Relaxed structures from a DFT study of Be on In's site next to O on P's site in InP (F-43m)

They can include metastable forms, forms that only their symmetry keeps from distorting, and reference structures, such as a clean host or a free molecule. Many lattices were held, and may come from another functional. Learned potentials proposed many of the starting structures, and made any amorphous part.

A supercell with the defect (1 Be, 107 In, 1 O and 107 P atoms), relaxed in r2SCAN:
216
Lattice="0 0 17.7201 0 17.7203 0 -17.7203 0 0" pbc="T T T"
In -8.846 2.948 0.002
In -14.772 8.875 0.002
In -8.864 8.857 0.002
In -2.945 8.861 0.009
In -5.896 11.825 0.015
In -0.004 11.835 0.004
In -8.86 14.776 0.009
In -5.885 17.718 0.003
In -2.869 14.854 0.229
P -16.38 1.342 1.268
P -4.322 1.384 1.47
P -10.333 1.477 1.474
P -13.312 4.408 1.462
P -7.341 4.392 1.483
P -1.461 4.435 1.46
P -16.244 7.388 1.474
P -10.345 7.375 1.48
P -4.426 7.378 1.476
P -7.383 10.337 1.482
P -1.481 10.349 1.481
P -13.329 10.38 1.483
P -10.343 13.295 1.476
P -4.43 13.29 1.522
P -16.337 13.399 1.47
P -7.37 16.24 1.481
P -13.286 16.261 1.46
O -1.783 15.937 1.783
In -14.845 0.014 2.842
In -17.709 2.876 2.842
In -11.835 2.936 2.943
In -5.837 2.888 2.931
In -14.785 5.886 2.943
In -8.851 5.876 2.939
In -2.941 5.897 2.94
In -11.844 8.869 2.939
In -0.01 8.86 2.945
In -14.833 11.884 2.931
In -11.825 14.781 2.94
In -0.229 14.853 2.868
In -2.869 17.491 2.867
In -8.86 17.711 2.944
In -5.922 8.836 2.955
In -8.885 11.799 2.955
In -2.984 11.778 2.984
In -5.943 14.736 2.984
P -1.47 1.383 4.321
P -16.337 16.251 4.321
P -13.349 1.449 4.374
P -7.363 1.461 4.411
P -16.271 4.371 4.374
P -10.345 4.41 4.416
P -4.412 4.407 4.412
P -13.311 7.376 4.416
P -7.393 7.357 4.434
P -1.477 7.377 4.426
P -10.363 10.327 4.434
P -16.259 10.357 4.411
P -13.313 13.309 4.412
P -1.522 13.29 4.43
P -10.343 16.244 4.425
P -4.43 16.198 4.43
P -4.455 10.303 4.455
P -7.418 13.266 4.454
In -2.931 2.888 5.836
In -14.833 14.789 5.837
In -11.848 0.003 5.872
In -14.777 2.944 5.878
In -8.85 2.936 5.886
In -17.718 5.872 5.872
In -11.818 5.903 5.887
In -5.898 5.877 5.898
In -8.874 8.847 5.905
In -2.956 8.836 5.922
In -14.784 8.87 5.886
In -11.844 11.823 5.897
In -5.928 11.793 5.927
In -0.015 11.825 5.896
In -2.984 14.737 5.943
In -8.885 14.765 5.921
In -5.896 17.705 5.895
In -0.003 17.717 5.886
P -1.483 4.391 7.34
P -13.329 16.237 7.34
P -16.251 1.47 7.366
P -10.343 1.46 7.357
P -4.411 1.461 7.363
P -13.299 4.421 7.361
P -7.379 4.408 7.379
P -16.26 7.378 7.357
P -10.347 7.373 7.384
P -4.434 7.357 7.393
P -13.312 10.341 7.379
P -7.402 10.318 7.402
P -1.482 10.337 7.383
P -16.259 13.309 7.363
P -10.363 13.286 7.393
P -4.455 13.266 7.418
P -7.383 16.238 7.383
P -1.481 16.239 7.371
In -0.002 2.948 8.846
In -11.807 2.951 8.837
In -14.77 5.914 8.837
In -14.772 17.718 8.845
In -5.886 2.936 8.85
In -8.853 5.897 8.853
In -2.939 5.876 8.851
In -5.906 8.847 8.873
In -11.823 8.867 8.853
In -0.002 8.857 8.864
In -14.784 11.834 8.85
In -8.874 11.815 8.873
In -2.956 11.798 8.884
In -11.844 14.781 8.851
In -5.922 14.765 8.884
In -0.01 14.775 8.86
In -8.864 17.718 8.863
In -2.945 17.711 8.859
P -13.285 1.475 10.319
P -7.357 1.46 10.342
P -1.474 1.476 10.333
P -16.246 4.435 10.319
P -10.331 4.422 10.331
P -4.416 4.41 10.344
P -13.298 7.389 10.331
P -7.384 7.372 10.348
P -1.48 7.375 10.345
P -10.347 10.336 10.348
P -16.26 10.363 10.343
P -13.311 13.304 10.345
P -1.477 13.294 10.343
P -16.244 16.246 10.332
P -10.345 16.24 10.345
P -4.426 16.244 10.343
P -4.434 10.327 10.363
P -7.393 13.286 10.363
In -17.703 0.017 11.811
In -11.824 0.005 11.824
In -5.872 0.003 11.848
In -2.943 2.936 11.835
In -14.754 2.966 11.793
In -8.837 2.951 11.806
In -17.715 5.896 11.824
In -11.803 5.917 11.803
In -5.887 5.903 11.818
In -14.77 8.883 11.806
In -8.853 8.867 11.823
In -2.939 8.87 11.844
In -17.718 11.848 11.848
In -11.818 11.833 11.817
In -5.898 11.823 11.843
In -14.785 14.777 11.835
In -8.851 14.781 11.844
In -2.941 14.78 11.824
P -4.374 1.449 13.349
P -16.225 1.495 13.278
P -10.319 1.475 13.285
P -13.279 4.441 13.279
P -7.361 4.421 13.299
P -1.462 4.408 13.312
P -16.246 7.402 13.285
P -10.331 7.389 13.298
P -4.416 7.376 13.31
P -7.379 10.341 13.312
P -13.299 10.359 13.299
P -1.483 10.38 13.329
P -16.271 13.346 13.349
P -10.345 13.304 13.31
P -4.412 13.308 13.313
P -7.341 16.237 13.328
P -13.312 16.259 13.312
P -1.461 16.26 13.285
In -14.797 0.009 14.796
In -2.841 0.013 14.845
In -17.712 2.923 14.797
In -5.878 2.943 14.777
In -11.793 2.966 14.754
In -14.754 5.927 14.754
In -8.837 5.914 14.769
In -2.943 5.885 14.784
In -11.807 8.883 14.769
In -5.886 8.87 14.784
In -0.002 8.874 14.772
In -14.777 11.842 14.776
In -8.85 11.835 14.784
In -2.931 11.885 14.833
In -11.835 14.778 14.784
In -5.837 14.79 14.832
In -17.709 14.878 14.844
In -8.846 17.718 14.772
P -13.279 1.495 16.225
P -16.225 4.442 16.225
P -10.319 4.435 16.245
P -13.285 7.402 16.245
P -1.474 7.388 16.244
P -10.333 16.247 16.243
P -7.366 1.47 16.25
P -4.374 4.371 16.271
P -7.357 7.378 16.26
P -16.251 10.354 16.25
P -10.343 10.363 16.26
P -4.411 10.358 16.259
P -13.349 13.346 16.271
P -7.363 13.309 16.259
P -1.47 13.399 16.338
P -4.322 16.251 16.336
P -1.265 1.339 16.381
P -16.38 16.452 16.378
Be -17.371 0.346 17.374
In -11.812 0.018 17.703
In -14.797 2.924 17.711
In -2.841 2.875 17.707
In -17.703 5.909 17.703
In -11.824 5.896 17.715
In -5.872 5.872 17.717
In -11.848 11.848 17.717
In -14.845 14.878 17.706
